Relaxed structures from a DFT study of the aqueous cleavage of the Si-O bond of Si(OH)2-O in the ring Si(OH)2O(SiH2O)2 (a cluster model of strained SiO2) by water (helped by H3PO4); 3 further explicit waters

They can include metastable forms and fragments. Learned potentials proposed many of the starting structures.

An intermediate (17 H, 13 O, 1 P and 3 Si atoms, singlet), relaxed in B3LYP-D4 in a continuum of water:
34
pbc="F F F"
O 1.034 -1.232 1.248
Si -0.574 -0.836 0.924
O 0.101 0.921 0.717
O -1.099 -2.473 1.122
Si -2.17 -3.316 2.003
O -2.931 -2.252 3.024
Si -2.703 -0.624 3.164
O -1.551 -0.177 2.092
O -1.456 2.809 -0.211
O 2.441 -0.213 -2.632
P 3.042 0.304 -1.3
O 2.304 1.466 -0.714
O 4.536 0.601 -1.719
O 3.157 -0.873 -0.265
O 0.017 0.333 -2.911
O 0.476 2.949 -2.138
O -1.092 -0.733 -0.666
H 1.125 -2.167 1.489
H -0.567 1.615 0.421
H -3.192 -3.945 1.137
H -1.488 -4.343 2.821
H -3.967 0.074 2.85
H -2.25 -0.313 4.535
H -2.275 2.466 -0.602
H -0.862 2.998 -0.977
H 1.41 -0.004 -2.771
H 0.926 1.087 0.184
H 5.13 0.85 -0.988
H -0.415 -0.018 -2.092
H 0.029 1.311 -2.792
H 1.251 2.565 -1.665
H 0.811 3.693 -2.661
H 2.35 -0.986 0.333
H -1.546 -1.537 -0.961

The reactants' complex (17 H, 13 O, 1 P and 3 Si atoms, singlet), relaxed in B3LYP-D4 in a continuum of water:
34
pbc="F F F"
O 0.916 1.562 -1.872
Si 2.208 1.236 -0.944
O 3.525 1.951 -1.571
O 2.544 -0.365 -0.867
Si 2.564 -1.466 0.362
O 1.834 -0.721 1.658
Si 1.717 0.895 2.026
O 1.91 1.703 0.602
O -0.747 -1.98 1.941
O -2.1 -0.64 -2.621
P -1.897 -0.474 -1.086
O -0.993 -1.691 -0.662
O -1.299 0.842 -0.683
O -3.331 -0.694 -0.502
O -2.279 2.064 1.588
O -0.046 0.048 -4.007
O -3.172 -0.491 2.054
H 0.031 1.363 -1.439
H 3.474 2.868 -1.88
H 1.784 -2.656 -0.003
H 3.962 -1.79 0.703
H 0.378 1.144 2.585
H 2.796 1.279 2.955
H 0.146 -1.627 2.12
H -2.349 -1.005 2.201
H -1.29 -0.389 -3.202
H -0.894 -1.833 0.332
H -0.738 -2.896 2.263
H -1.862 1.711 0.767
H -1.539 2.357 2.141
H 0.524 -0.712 -4.205
H 0.459 0.591 -3.36
H -2.88 0.454 2.075
H -3.354 -0.639 0.529
